Simulation summary

VNCl4 (P-1), O substituting for N, 1 in 6; rVV10; M_tot per cell: 1 μB
Ir4TaMg3 (#123); DFT (r2SCAN); density of states within about 0.4 eV of the Fermi energy: 0.236 states/eV per atom
ordered Al0.5Ga0.5N (#156), (11-20) face, 7.9 Å thin film; HSE06@PBE; VBM depth below vacuum: 6.5 eV
Ni2Sc2Si (#71), (100) face, 7.8 Å thin film; r2SCAN+rVV10; vacuum work function: 4.0 eV
GaNb4Ge (#124), (101) face, 8.0 Å thin film; hybrid DFT (HSE06) (remark: doubtful: it includes the strain energy of another functional's geometry); E_surf: 2.3 J m-2
Pt4CuAg (I-4m2); DFT (r2SCAN) (remark: doubtful: it includes the strain energy of another functional's geometry); energy of mixing ΔE_mix (reference states: Pt2Ag and Pt2Cu, both in space group Fd-3m): 5.547 meV/atom
YZnGa2 (P4/mmm); hybrid DFT (HSE06); density of states within about 0.4 eV of the Fermi energy: 0.282 states/eV per atom
Au3AgCa2Ge2S8 (#3); DFT (r2SCAN); E_form: -0.8 eV per atom
ScYO4 (#8), (010) face, 3.5 Å thin film; vdW-DF3-opt1; VBM depth below vacuum: 5.0 eV
ScTa5Nb10C8 (Cm), far pair; HISS (remark: doubtful: it includes the strain energy of another functional's geometry); pairwise interaction energy ΔE_int (positive = repulsive): 0.117 eV
Ga5AlTi9 (#8); N12; density of states within about 0.4 eV of the Fermi energy: 1.001 states/eV per atom; maximum local spin moment: 0.005 μB
Sc3As2 (Pnma), (010) surface, 7.7 Å film; DFT (r2SCAN); density of states within about 0.2 eV of the Fermi energy: 0.764 states/eV per atom
Fe7Co (Fmmm), (110) surface, 5.9 Å film; DFT (r2SCAN) (remark: doubtful); vacuum work function: 4.9 eV
IrFe4, thin (110)-oriented layer, roughly 9 Å in thickness, a {310} face of the cubic parent, outermost iron substituted with manganese; DFT (PBEsol); theoretical E_gap: 0.0 eV
Sc5Y3N8 (#8), nitrogen-site arsenic (AsN) (site 4 of 8), 1 in every 16 substituted; PET-MAD-S 1.6 (machine-learned potential); substitution energy E_sub: 3.7 eV
Co6TaSi6 (#191); PET-OMat-S (machine-learned potential) (remark: without LO-TO splitting); highest-frequency Γ mode without LO–TO splitting: 485 cm-1
Cu2Ba2O3 (#12); MACE-MPA-0 (machine-learned potential); bulk modulus: 46 GPa
Pd3S (#63), sulfur-site tellurium (TeS), doped with 25% tellurium; DFT (r2SCAN); cell parameter a: 7.587 angstrom; unit-cell edge length b: 5.484 angstrom; unit cell dimension c: 6.282 angstrom; avg. dopant–NN distance (6 neighbors): 2.538 angstrom; volume change per atom: 3.525 %
In2Au3Pt (#12); DFT (PBEsol); theoretical E_gap: 0.0 eV
Mo6Ta (#148); DFT (r2SCAN); cell parameter a: 11.83 angstrom; unit cell dimension c: 2.757 angstrom
Zr5S8 (#166), neutral vacant sulfur site (VS) (3-fold site), cell size N_atoms = 26; hybrid DFT (HSE06); density of states within about 0.4 eV of the Fermi energy: 0.347 states/eV per atom
CsGdSe2 (R-3m); HISS; maximum local spin moment: 7.035 μB
SnHgAg2S2Te2 (#5), mercury-site indium (InHg), 1 in every 4 substituted; DFT (PBEsol); substitution energy E_sub: -0.3 eV
CoNb2Si2 (#12), (010) face, 5.5 Å thin film; DFT (r2SCAN); E_surf: 2.9 J m-2